First-principles data

According to ωB97M-V/SMD//B3LYP-D4, the third transition state in the aqueous cleavage of the Si-As bond of SiF3-AsH2 (a cluster model of arsenic-doped silicon) by HF2⁻ (3 further explicit waters, etchant at 1 mol/L, associative path; at this point: Si-As breaks and 2 H transfers) has a Si(central)–As(leaving) Wiberg index of 0.60, a q_IAO(central Si) of 1.85 e and a q_IAO(leaving As) of -0.10 e.